Computed values

Within PBE+D3, quicklime (CaO) is found to have an electron effective mass of 0.56 electron masses. Measurements on CaO (phase not stated) find an electron mass of 0.5 m_e (700 K, Hall mobility).